Simulation summary

| compound | method | remark | result |
|---|---|---|---|
| Fd-3m LuRh2(100) on Cmcm Ta3N5(110) | r2SCAN+rVV10 | this method failed a lab check: work of separation | ideal work of separation 2.93 J/m^2 |
| Fm-3m Co(111) on Fm-3m CaF2(111) | r2SCAN+rVV10 | - | shortest distance across the interface 2.34 Å; interfacial dipole shift 1.12 eV |
| Cmcm ScSi(001) on P63mc GaN(10-10) | r2SCAN+rVV10 | - | shortest distance across the interface 1.76 Å; interfacial dipole shift -0.33 eV |
| CdMgSe (Cd content 93.75%)/ZnTe heterojunction on ZnTe(001) | HSE06 + spin-orbit coupling | - | conduction-band offset (ZnTe minus Cd0.9375Mg0.0625Se) 1.316 eV; valence-band offset (Cd0.9375Mg0.0625Se minus ZnTe) -0.826 eV; calculated E_g(Cd0.9375Mg0.0625Se) 1.499 eV; calculated E_g(ZnTe) 1.989 eV |
| P-4m2 Si3Ge(112) [diamond structure (110)] on Ia-3 Y2O3(110) | r2SCAN+rVV10 with HSE06 band edges | - | valence-band offset (Si3Ge minus Y2O3) 3.62 eV; conduction-band offset (Si3Ge minus Y2O3) -1.24 eV |
| Ga7Te10(01-12) [R32]/CdBr2(0001) [P63mc] [4H polytype] | r2SCAN+rVV10 with HSE06 band edges | - | valence-band offset (Ga7Te10 minus CdBr2) 2.84 eV; conduction-band offset (Ga7Te10 minus CdBr2) 0.44 eV |
| Ga2O3(0001) [R-3c] on a ZnGeO3(0001) [R-3] substrate | r2SCAN+rVV10 | - | ideal work of separation 2.09 J/m^2; shortest distance across the interface 2.14 Å; interfacial dipole shift 0.61 eV |
| TlCl(100) [Pm-3m]/SmSF(001) [P4/nmm] | r2SCAN+rVV10 with HSE06 band edges | 4f levels left out | valence-band offset (TlCl minus SmSF) 1.21 eV; conduction-band offset (TlCl minus SmSF) 1.44 eV |
| Fm-3m NaBr(100) on P-3m1 Sm2O2S(01-11) | r2SCAN+rVV10 with HSE06 band edges | 4f levels left out | valence-band offset (NaBr minus Sm2O2S) -1.19 eV; conduction-band offset (NaBr minus Sm2O2S) 0.22 eV |
| a-MgO0.73N0.18 in contact with Si | dielectric-dependent PBE0 | a learned potential made the glass; this method failed its lab check | calculated insulator band gap 3.818 eV |
| AgAlSe2(110) [I-42d]/AlAs(110) [F-43m] | r2SCAN+rVV10 with HSE06 band edges | this method missed its lab check | valence-band offset (AgAlSe2 minus AlAs) -0.50 eV; conduction-band offset (AgAlSe2 minus AlAs) -0.17 eV |
| GaSe on GeH | r2SCAN+rVV10 with HSE06 band edges | this method failed a lab check: barrier for holes | valence-band offset (GeH minus GaSe) 1.221 eV |
| NiSi(011) [Pnma] on a GaTe(20-1) [C2/m] substrate | r2SCAN+rVV10 | - | shortest distance across the interface 2.62 Å; interfacial dipole shift 0.71 eV |
| Ag2O3(110) [Fdd2] on a GeTe(111) [Fm-3m] substrate | r2SCAN+rVV10 | - | ideal work of separation 3.16 J/m^2; shortest distance across the interface 1.73 Å; interfacial dipole shift 1.66 eV |
| Cu2GeTe3(101) [Imm2]/In2Si2O7(010) [C2/m] contact | r2SCAN+rVV10 with HSE06 band edges | this method failed a lab check: a barrier's change between two metals on one substrate | electron injection barrier 1.51 eV; hole injection barrier 3.27 eV |
| Pm-3m SmRh(110) on C2/m GaTe(20-1) | r2SCAN+rVV10 | this method failed a lab check: work of separation | ideal work of separation 1.11 J/m^2 |